Computed values

- OH-terminated amorphous HfO2 (6.7 OH nm⁻²), reaction Hf(NMe2)4 → HfC8H24N4(H)* (in which the surface's O-H bond parts, with what it took from the surface in brackets; Hf(NMe2)4 = tetrakis(dimethylamido)hafnium) at a full inhibitor layer of 1-octanethiol (bound by OctSH + OH* → C8H17S* + H2O; 4.2 per nm²), less one molecule per cell,, 1.19 nm² cell: rev-vdW-DF2//r2SCAN+rVV10 (remark: not checked against measurements; from a constrained structure, not a true saddle; one patch of a glass that a learned potential made; the top may be a constrained point on the way into the layer) transition-state energy (relative to the separated reactants) 0.13 eV, activation barrier (from the adsorbed state) 0.82 eV
- bare W(110) surface, Si2Cl6 adsorbed on a full inhibitor layer of butanethiol (bound by BuSH → C4H9S* + ½ H2; 6.1 per nm²), less one molecule per cell,, 1.48 nm² cell, gas at 10 Pa: transition-state theory on rev-vdW-DF2//r2SCAN+rVV10 (remark: not checked against measurements; the reference layer relaxed to a lower form; with estimated vibrations) log10 of the equilibrium fractional coverage by the intact molecule, ignoring reactions (400 °C) -10.4
- clean (100)-oriented TiN surface, reaction Y(MeCp)3 → C18H20Y* + H* (by C-H scission, on the surface's metal atoms; Y(MeCp)3 = tris(methylcyclopentadienyl)yttrium) at a full inhibitor layer of aniline (bound by aniline → C6H6N* + ½ H2; 4.5 per nm²), 1.78 nm² cell: r2SCAN+rVV10 (remark: not checked against measurements; a higher saddle may lie on the way; from a constrained structure, not a true saddle) transition-state energy (relative to the separated reactants) 2.71 eV, activation barrier (from the adsorbed state) 3.26 eV, shift of the transition-state energy by the inhibitor (inhibited less uninhibited surface, each at its best site) 2.77 eV
- bare Cu(111), reaction [C3H7O]* + HfCp(NMe2)3 → NMe2* + [C3H7O]Hf(C5H5)(NMe2)2 (HfCp(NMe2)3 = (cyclopentadienyl)tris(dimethylamido)hafnium) at a full inhibitor layer of isopropanol (bound by iPrOH → C3H7O* + ½ H2; 3.4 per nm²), less one molecule per cell,, 1.48 nm² cell, gas at 10 Pa: transition-state theory on optB88-vdW//r2SCAN+rVV10 (remark: not checked against measurements; with estimated vibrations) Arrhenius activation energy of desorption of the gaseous product (250 °C) 1.02 eV, log10 of the rate constant of desorption of the gaseous product in s⁻¹ (250 °C) 11.7
- OH-terminated amorphous SiO2 (4.1 OH nm⁻²), reaction [C8H17O3P]H* + Ru(EtCp)2 → [C8H17O3P]Ru(EtCp)* + EtCpH (Ru(EtCp)2 = bis(ethylcyclopentadienyl)ruthenium) at a full inhibitor layer of octylphosphonic acid (bound by OctPO3H2 + OH* → PC8H18O3* + H2O; 4.1 per nm²), less one molecule per cell,, 1.45 nm² cell, gas at 10 Pa: transition-state theory on HSE06-D3(BJ)//r2SCAN+rVV10 (remark: not checked against measurements; one patch of a glass that a learned potential made; the reference layer relaxed to a lower form; the separated products may be too high; the slab has a lower form; with estimated vibrations) Arrhenius activation energy of desorption of the gaseous product (250 °C) 1.30 eV, log10 of the rate constant of desorption of the gaseous product in s⁻¹ (250 °C) 8.0
- Ru(0001), with a full layer of H in fcc hollows, reaction Ru(dmbd)(CO)3 → Ru(dmbd)(CO)2* + CO* (Ru(dmbd)(CO)3 = tricarbonyl(2,3-dimethylbutadiene)ruthenium), 1.01 nm² cell, gas at 10 Pa: transition-state theory on optB88-vdW//r2SCAN+rVV10 (remark: r2SCAN+rVV10 missed its lab check on sticking probabilities; another reaction may be faster; the saddle may be that of another motion; with estimated vibrations) log10 of the rate constant of the reaction from the adsorbed state in s⁻¹ (250 °C) 5.3
- (110) face of molybdenum with a half monolayer of atomic oxygen adsorbed in threefold hollow positions (2×1 periodicity), reaction MoCl5 → MoCl4* + Cl* at a full inhibitor layer of butanethiol (bound by BuSH → C4H9S* + ½ H2; 5.0 per nm²), 1.82 nm² cell: rev-vdW-DF2//r2SCAN+rVV10 (remark: not checked against measurements; includes a rearrangement of the surface) reaction energy (from the separated reactants to the adsorbed products) -0.45 eV